Simulation summary

Rb2NaRhCl6(10-10) surface in P-3m1, 6.0 Å film; mBEEF; ionization energy 5.9 eV
ordered Mg0.2Cd0.8S0.6Se0.4(11-20) surface in R3m, 4.2 Å film; HISS; ionization energy 6.9 eV
Ca2SnO4(100) surface in Pbam, 5.7 Å film; HSE12s; ionization energy 6.4 eV
AgInTe2(010) surface in Pna2_1, 9.1 Å film; DFT (LDA); ionization energy 5.4 eV